Calculated properties

- AuTl8 intermetallic (I4/mmm, tetragonal), (310) surface: r2SCAN vacuum work function 3.52 eV
- Co2CuGe2 (Pmma), (001) surface: r2SCAN surface energy γ 1.59 J/m^2
- yttrium iron antimonide Y6FeSb2 (P-62m, hexagonal): r²SCAN+rVV10 crystal density 5.65 g/cm^3, decomposition energy (negative if stable) 24 meV atom⁻¹, cohesive energy 4.71 eV per atom, D(EF) 0.64 per eV per atom
- TlUO2(HSeO3)(SeO3) (P2_1/c, monoclinic): Boltzmann equation in r²SCAN wave-like tunneling fraction of the lattice thermal conductivity at 300 K from the Boltzmann transport equation with r2SCAN 55.57 %, κL anisotropy (max/min) at 300 K from the r²SCAN phonon BTE 1.59, mean phonon Γ/ω at 300 K (r2SCAN BTE) 6.93 %
- lithium beryllium phosphide LiBe4P3 (R-3m, rhombohedral): HSE06 calculated lowest direct bandgap 2.71 eV, crystal density 2.13 g/cm^3, decomposition energy (negative if stable) 19 meV atom⁻¹
- Y3Si6N11 (P4bm, tetragonal): HSE06 calculated electronic band gap 4.31 eV
- Sc3Ru3BP2 (P-62m, hexagonal): r2SCAN crystal density 6.69 g/cm^3, decomposition energy (negative if stable) -54 meV atom⁻¹, cohesive energy 6.03 eV per atom, D(EF) 0.19 per eV per atom
- CuScSnS3 (Cmc21): HSE06 average volume per atom 20.5 Å³ per atom
- scandium nickel rhodium silicide ScNiRhSi3 (I4/mmm, tetragonal): r2SCAN resistivity ρ at 300 K 39.0 μΩ-cm
- CdTi2O5 (Cmcm): r2SCAN crystal density 4.11 g/cm^3, decomposition energy (negative if stable) 100 meV atom⁻¹, cohesive energy 5.82 eV per atom
- Cu2Zn3(AsO4)4 (P1, triclinic): strained cells' levels (r²SCAN, without spin-orbit coupling) electron deformation potential 1.7 eV
- Ca3Zn2Ge3 (Cmcm): r²SCAN, with independent particles k_film(193 nm) 2.01, 193 nm refractive index (RI) of the film 1.18
- strontium phosphide SrP2 (P2_1/c, monoclinic): r2SCAN E_f -0.95 eV per atom
- magnesium manganese sulfide Mg4MnS5 (I-4, tetragonal): r²SCAN+rVV10 incompressibility 62 GPa
- silver gallium aluminum sulfide AgGaAl4S8 (P-42m, tetragonal): r2SCAN magnetization M 0.00 μB per atom
- chalcostibite CuSbS2 (Pnma, orthorhombic), gap: G0W0, wavelength: 589, thickness: 30: r²SCAN+rVV10 with independent particles and G0W0's gap polarization anisotropy of the absorption onset 0.11 eV, linear absorption coefficient at a wavelength of 589 nm 28.16 per μm, photovoltaic efficiency limit for an absorber thickness of 30 nm 15.0 %, high-frequency dielectric constant ε∞ in the independent-particle approximation 12.61